First-principles data

r²SCAN+rVV10 gives indium-doped tetragonal ZrO2 (space group P42/nmc) with In on 6.25% of its cation sites and compensating vacancies on 1.56% of its O sites (Zr30In2O63 SQS supercell, one configuration, matched to the polar phase's (001) plane at -2% biaxial strain, own lowest-energy orientation) (remark: this method missed its lab check) a one third of the trace of the static dielectric tensor at fixed strain of 37.4, an out-of-plane static dielectric constant (constant strain, c axis in plane) of 50.2, a lowest principal low-frequency permittivity at constant strain, electronic plus ionic of 19.2, an intermediate principal static dielectric constant at constant strain of 42.3 and an ε_max^S (static, largest principal value) of 50.6.
r²SCAN+rVV10 predicts that trichloro(cyclopentadienyl)hafnium adsorbed on a full inhibitor layer of acetic acid (bound by AcOH → C2H3O2* + ½ H2; 7.4 per nm²), less one molecule per cell, on clean W(110) (A = 1.48 nm² per cell) (remark: a better pose may have been missed) has a nearest-neighbor distance from the molecule's Cl to inhibitor H of 2.90 Å, a height of the precursor Hf atom above the topmost heavy atom of the undisturbed layer of 4.0 Å and a net Bader charge on the adsorbed molecule of -0.05 e.
detailed balance with unit sticking on optB88-vdW//rev-vdW-DF2 gives H2O on Ni-terminated delta-Ni2Si(100) (axes b < a < c) (remark: the same calculation in rev-vdW-DF2 missed its lab check on binding energies) a log10 of the rate constant for desorption in s⁻¹ at 200 °C of 8.6, a log10 of the rate constant for desorption in s⁻¹ at 300 °C of 9.6 and a log10 of the rate constant for desorption in s⁻¹ at 400 °C of 10.2.
ωB97M-V//ωB97X-D3(BJ) gives gaseous RhF2(NH2)⁺ (cation of: amidodifluororhodium) (remark: a ground state's spin is unsure) a ground state multiplicity M of 4.
DFT-PBEsol gives Ir on Pt's site in Pt (space group Fm-3m) (remark: this method missed its lab check) a one third of the trace of the isotropic elastic dipole tensor, Tr(P)/3 (positive if the defect expands the lattice) of -1.8 eV.
r²SCAN+rVV10 with HSE06 band edges predicts that the point defect Mg_i in α-arsenic telluride (space group C2/m) (remark: a further charge may be stable; a lower state may be missing; the guest may have taken a host atom's site; this method missed its lab check) has a lowest stable charge state of 0.00 e.
HSE06 on r²SCAN geometries predicts that InAs (F-43m) with C on 3.12% of the In sites (5.6×10²⁰ cm⁻³) (periodic array of neutral dopants, at the undoped r2SCAN+rVV10 lattice, no spin-orbit coupling) (remark: not checked against measurements; its carriers are neither clearly free nor bound; the conduction band edge is ill-defined) has a doping-induced shift of the lowest level of the split conduction band edge of -0.459 eV, a spectral weight carried by the lowest level arising from the conduction-band-edge splitting of 69 %, a shift of the second-lowest split CBM level upon doping of 0.721 eV and a spectral weight of the second-lowest CBM-derived level of 24 %.
BEEF-vdW on rescaled rev-vdW-DF2 geometries gives Mn_Mo in Mo(110) (site depth 4.4 Å) (remark: the same calculation in rev-vdW-DF2 missed its lab check on pure metals) a substitution energy E_sub (references: gas-phase Mn atom, bulk solid Mo) of -2.87 eV.
HSE06 on r²SCAN geometries predicts that an O atom (bonded to 2 In and 1 Ga at 1.94 to 2.14 Å) in amorphous In-Ga-O with In:Ga = 2:1 (undefected host, quenched structure no. 1) (remark: such values missed their lab check; a learned potential made the glass) has a C_Q(¹⁷O) of 4.27 MHz.
RPBE on r²SCAN geometries predicts that dissolved Ru in MoC (space group P-6m2) (rich limits set by the pure elements or spontaneous vacancies, ignoring other compounds) (remark: the same calculation in r2SCAN missed its lab check; may not be converged with the cell's size; this route is in doubt) has an equilibrium activation energy Q for diffusion via C vacancies in the Mo-rich limit, measured from its lowest-energy site of 8.40 eV and an activation energy for C-vacancy-mediated diffusion at equilibrium under C-rich conditions, referenced to the most stable site of 9.51 eV.
LAK on r²SCAN geometries gives an O atom (neighbours Zn at 1.97 Å (which has 5 O), Zn at 2.00 Å (4 O), In at 2.12 Å (5 O), Ga at 2.18 Å (5 O); 3.47 Å from the defect) at an O vacancy (charge +1; the missing O was bonded to 2 In, 1 Ga and 1 Zn; nearest metals Zn at 2.2 Å, In at 2.3 Å, In at 2.3 Å, Ga at 2.5 Å and Zn at 3.3 Å) in InGaZnO4 (amorphous) (remark: a learned potential made the glass; the structure isn't a minimum in HSE06; it may ionize in a larger cell; this form is never the stable one in HSE06) a l = 0 component of the spin population in the atom's PAW augmentation sphere of 0.007 electrons and a spin-up minus spin-down p occupancy of the atom's PAW sphere of 0.055 electrons.
RPBE + harmonic transition-state theory on rescaled rev-vdW-DF2 geometries and vibrations gives H migration (outward) at RuAl(100) (Al termination) (the most weakly bound atom of an adsorbed layer of 9.8 H atoms/nm² (7 per cell), with the others left on the surface, from its most stable site up to 2.15 Å deep to that on the surface, no tunneling) (remark: not checked against measurements) a lg(k/s⁻¹) at 200 °C of 11.4, a lg(k/s⁻¹) at 300 °C of 11.7 and a lg(k/s⁻¹) at 400 °C of 12.0.
ωB97M-V//r²SCAN+rVV10 with a CCSD(T) cluster correction predicts that the reaction H* + H* → H2(g) (recombinative desorption; both atoms leave one Ge atom) with both atoms from the first of two neighbouring top atoms that aren't dimerised (GeH-H and GeH-H) on H-terminated Ge(001)-(2×1) (A = 2.56 nm² per surface cell) (remark: not checked against measurements) has a ΔE to the non-interacting products (reaction energy) of 1.14 eV and a pre-desorption reaction energy (to adsorbed products) of 1.22 eV.
r²SCAN on r²SCAN+rVV10 geometries gives a C atom (bonded to 2 C and N) of intact adsorbed aniline on bare m-HfO2(-111) surface (coverage = 0.76/nm2) a ground-state partial charge on C from Bader analysis of 0.23 e, an atoms-in-molecules (AIM) charge on C with the core vacancy present and its charge counted of -0.89 e and a Bader electron gain ΔN of the adsorbate in response to core ionization (overestimates the transferred charge) of 0.15.
scalar-relativistic Hartree-Fock predicts that a single gas-phase pair of neutral C and Ta atoms (lowest state found, E(AB) − E(A) − E(B)) (remark: not checked against measurements; lacks spin-orbit coupling, which matters here) has a two-body interaction energy at 1.4 Å separation of 2.161 eV and a two-body interaction energy at 1.5 Å separation of 0.045 eV.
r²SCAN with half a core hole gives an O atom (neighbours Ga at 1.92 Å (which has 4 O), Zn at 1.99 Å (4 O), Ga at 2.06 Å (3 O), In at 2.39 Å (6 O); 3.6 Å from the defect) at an O vacancy (charge 0; the missing O was bonded to 3 Ga; nearest metals Ga at 1.6 Å, Ga at 1.8 Å, Ga at 2.4 Å, Zn at 2.7 Å and Ga at 3.5 Å) in amorphous In-Ga-Zn oxide (In:Ga:Zn = 1:2:1) (1 eV broadening, energy scale calibrated to ZnO's measured peak) (remark: not checked against measurements; a learned potential made the glass) an O K-edge σ_abs at peak 1 of 2 of 1.41 Mb and a σ_abs at O K-edge peak 2 of 2 of 1.21 Mb.
r²SCAN-D4//ωB97X-D3(BJ) gives the gas-phase dissociative electron attachment e⁻ + GeMe2Cl → GeMe2⁻ + Cl (remark: not checked against measurements) a thermochemical onset at 0 K of 2.67 eV.
HSE06 on r²SCAN geometries predicts that a Zn atom (bonded to 4 O at 1.97 to 2.04 Å) in amorphous In-Ga-Zn oxide (In:Ga:Zn = 1:3:2) (defect-free, quenched sample 7) (remark: such values missed their lab check; a learned potential made the glass) has a zinc-67 quadrupolar coupling C_Q of 39.8 MHz.
r²SCAN+rVV10 predicts that Pca2₁ ZrO2 with 3.12% Mn on cation sites, compensated by vacancies on 1.56% of O sites (stress-free, one Zr31MnO63 SQS, homogeneous ferroelectric reversal, oxygen shifting across the cation planes via the Pbcm phase) (remark: this method missed its lab check; real films switch at far lower fields) has a forward-switching intrinsic E_c, from the steepest gradient of the energy–polarization path of 13.7 MV/cm and an E_c (intrinsic, max. path slope, backward) of 13.7 MV/cm.
RPBE//rev-vdW-DF2 predicts that the reaction RhCl(CO)* → Rh(CO)* + Cl* on Rh(111) has an E_a from the adsorbed reactant of 0.47 eV.
ωB97M-V//ωB97X-D3(BJ) predicts that F loss from IrF3⁺ to give IrF2⁺ in the gas phase (remark: not checked against measurements; a ground state's spin is unsure) has an energy of dissociation at 0 K of 2.85 eV.
r²SCAN-D4//ωB97X-D3(BJ) predicts that the gas-phase ion-pair formation e⁻ + YCl3(NCMe) → YCl2(NCMe)⁺ + Cl⁻ + e⁻ (NCMe: acetonitrile) (remark: not checked against measurements) has a thermochemical onset at 0 K of 7.25 eV.
HSE06-D3//r²SCAN+rVV10 predicts that Al(NMe2)3 adsorbed on α-cristobalite SiO2(101) with 4.9 single silanols per nm² (molecular adsorption, coverage 0.61 nm⁻²) (remark: the same calculation in r2SCAN+rVV10 missed its lab check; counts from the monomer, though the vapour can be largely dimers; at best metastable, as a reacted form is lower in r2SCAN+rVV10) has an electronic adsorption energy ΔE_ads, exothermic negative of -1.59 eV.
ωB97M-V//ωB97X-D3(BJ) gives the electron-impact fragmentation of AlCl(OSiH3) gas into the positive ion AlCl⁺ and the negative ion SiH3O⁻ (remark: not checked against measurements) a thermochemical onset at 0 K of 9.59 eV.